Simulation summary

1. monoclinic ZrO2 (space group P21/c), Sc on Zr's site next to Y on Zr's site, charge -1, spin 1/2, about C1 symmetry, nucleus: Zr with 7 O at 2.06 to 2.29 Å, 4.88 Å from the atom with the most spin: r2SCAN on HSE06 geometries (remark: this charge is never the stable one) e²qQ/h (⁹¹Zr) -22.7 MHz, spin-up minus spin-down electron count in the atom's Voronoi cell 0.000 electrons